With TASK on r2SCAN+rVV10 geometries, we obtain for a short-circuited Ta(110)/wurtzite AlN(0001)/Ta(110) capacitor (8 cation planes thick, bcc Ta strained to fit the film, abrupt single-domain model) (remark: not checked against measurements) an E_z in the film (+z along the out-of-plane polarization) of 4.6 MV/cm.